Simulation summary

r2SCAN with HSE06 band edges gives interstitial H (H$_{\mathrm{i}}$) in CoGeTe (space group Pbca) (Δμ at the growth limit of lowest defect ΔH$_{f}$) a formation energy with Fermi level at valence band top (charge +1) of 1.02 eV and a formation energy with Fermi level at valence band top (charge 0) of 1.80 eV.